DFT results

Calculations on ordered Na₀.₇₅Li₀.₂₅Cl [#221] with rev-vdW-DF2 (remark: doubtful: the cell and its end members may not have kept one structure) yield a ΔE_mix vs. Fm-3m NaCl and Fm-3m LiCl of 24.62 meV/atom.